Computed values

[r2SCAN+rVV10 on rev-vdW-DF2 geometries] Si(111):H (1 H per topmost Si), ordered monolayer of the alkyne C6H10 (Si-H* + R-C≡CH → Si-CH=CHR*, R = butyl), 5.21 × 10¹⁴ molecules/cm², 2 per cell (remark: this kind of calculation missed its lab check; such changes were mostly too negative): work function shift ΔΦ on coating (vacuum-level step, excluding band bending) = -1.16 eV
[HSE06 on r2SCAN geometries] a-InGaZnO4 cooled at a rate of 3 × 10¹² K/s, Ga atom (bonded to 4 O at 1.81 to 1.84 Å), pristine structure from quench run 7 (remark: such values missed their lab check; a learned potential made the glass): C_Q(⁷¹Ga) = -5.8 MHz
[GGA-PBEsol] C15 LaRh2, after r2SCAN structural relaxation: ρλ at constant λ = 18.1 ×10⁻¹⁶ Ω m²
[DD-r2SCAN + one-dimensional multiphonon theory with HSE06 coupling] GaN, Cr_Ga, M_tot = 2 μ_B at q = +1, M_tot = 3 μ_B at q = 0 (remark: such values missed their lab check badly, and real capture can be far faster): direct multiphonon hole capture cross-section at 300 K, charge state 0 = 1.2e-20 cm²
[LDA] HfO2 with the monoclinic P21/c structure, Al acceptors on 6.25% of the cation sublattice, O-site vacancies (1.56%) providing charge compensation, coherent with the (111) plane of the polar phase at 0% biaxial strain, in its own most stable orientation, one SQS supercell (Hf30Al2O63) (remark: not checked against measurements; the monoclinic phase is strongly distorted): shortest pseudocubic lattice parameter = 4.994 Å, intermediate pseudocubic lattice parameter = 5.081 Å, length of the longest pseudocubic cell edge = 5.283 Å
[RPBE] Cu at the Ru/Ti coincidence interface (Ru(0001) ∥ Ti(0001)), A = 1.01 nm² per solute, coincidence lattice of 16:13 surface meshes, azimuthal rotation 13.9°, Ti strained by 2.2% and 2.2% (remark: the same calculation in r2SCAN missed its lab check; an idealized interface, with no sites tried inside the Ti; the conductor would break within itself first): Rice-Wang change in work of separation per solute atom, solute on the Ru fracture surface (negative if embrittling) = -0.34 eV
[optB88-vdW//rev-vdW-DF2] the reaction Al(N(CH3)2)3* + RuF5* → Al(N(CH3)2)3F* + RuF4* on Al-terminated RuAl(100) (remark: this method puts whole depositions too far uphill): energy of reaction with all species adsorbed separately = -2.11 eV
[ωB97X-D3(BJ)] gaseous Ge(SiH3)4, name: tetrakis(silyl)germane: central atom–ligand distance d(Ge–Si) = 2.357 Å, Si–Ge–Si valence angle = 109 deg
[ωB97X-D3(BJ)] transition state for formation of MoO2(SiCl3)Br and HBr from MoO2Br2 and SiHCl3 by homogeneous vapor-phase silylation, singlet-state reaction: absolute frequency of the imaginary mode = 386 cm^-1, length of the additional Mo-H bond between the two reactants = 2.09 Å, Mo-H Mayer bond order (extra bond between the reactants) = 0.15, net charge of the first reactant fragment from Hirshfeld population analysis = -0.02 e
[r²SCAN] interstitial O near the interface of amorphous HfO2 on amorphous InGaZnO4, 3.9 Å into the amorphous HfO2 from interface 1, bonded to 3 Hf + 1 O at charge +2, bonded to 3 Hf at charge -2, Fermi level at the VBM of amorphous InGaZnO4, against O2 molecules (remark: one site in one model; includes a wider rearrangement of the stack; the defect moves or rebonds away from this site; not converged with the cell's size; its depth differs with its charge; not checked against measurements): formation energy of the -2 charge state = 2.47 eV
[r2SCAN ΔSCF on r2SCAN+rVV10 geometries] α-cristobalite SiO2(101) surface with 4.9 single silanol groups per nm², surface O atom (bonded to Si, and to Hf of the adsorbate; 0.4 Å below the adsorbate-free surface's top heavy atom) beside the adsorbed product of the step Hf-O-H* + Hf(NMe2)4 → Hf-O-Hf(NMe2)3* + HNMe2 (earlier: HfCl4 binds at O-H and loses Cl as HCl, then H2O replaces the grafted group's Cl with OH, releasing HCl (three times)), coverage = 0.61/nm2 (remark: its lab check passed, but had no case like this; the product may have lower forms): binding energy Eb of the oxygen 1s level with respect to the vacuum level of the surface without adsorbates (calibrated to one measured line) = 537.00 eV, O 1s relative binding energy (substrate line set to zero) = -0.97 eV, initial-state part of BE(O 1s) − BE(substrate O 1s) = -0.34 eV, O 1s XPS shift due to final-state effects, measured from the substrate's own peak = -0.63 eV
[r²SCAN] GaSb in F-43m, No. 216, aluminum replacing gallium at the intrinsic stacking fault on the (111) plane, in the q = 0 charge state: Bader charge of Al at the site nearest the fault plane = 1.82 e, d_min(Al–X) at the site nearest the fault plane, X = any neighboring atom = 2.671 Å, Bader charge on Al in the bulk-like region far from the fault = 1.82 e, dNN(Al) far from the fault = 2.668 Å, relaxation volume far from the fault = 1.4 Å^3